First-principles data

According to RPBE//r2SCAN+rVV10, the reaction AlI* + 2 F* → Al vacancy + AlF2I(g) at a top Al atom (originally bonded to 6 F) on α-AlF3(01-12) at its sixfold site (1.92 nm² cell) (remark: not checked against measurements) has an E_des of the etch product of 2.94 eV. At the ωB97M-V//r2SCAN+rVV10 level, the reaction Zr(NMe2)4* → Zr vacancy + Zr(NMe2)4(g) at a top Zr atom (originally bonded to 6 F) on β-ZrF₄ (1̄11) surface (1.80 nm² supercell) (remark: not checked against measurements; a state may be metastable) shows an E_des of the etch product of 2.81 eV. At the HSE06-D3(BJ)//r2SCAN+rVV10 level, the reaction Zr(py)2* + 4 F* → Zr vacancy + ZrF4(py)2(g) (py = pyridine) at a top Zr atom (originally bonded to 6 F; already out on the surface, 6.4 Å from its lattice site) on fluorinated m-ZrO₂(1̄11), F areal density 18.0 × 10¹⁴ cm⁻² (on a reconstructed surface, cell area 1.33 nm²) (remark: not checked against measurements; crowded by its periodic images; includes a rearrangement of the surface; the surface has many rebuilt forms, and lower ones may exist; the surface is metastable, as it has a lower form) shows an E_des of the etch product of 3.94 eV.